According to PBE0-D3(BJ)//ωB97X-D3(BJ), the gas-phase dissociation MoCl2(OEt) → MoCl2 + OEt (remark: not checked against measurements; a structure keeps a stray imaginary mode) has an energy required to break the bond at T = 0 K of 3.73 eV.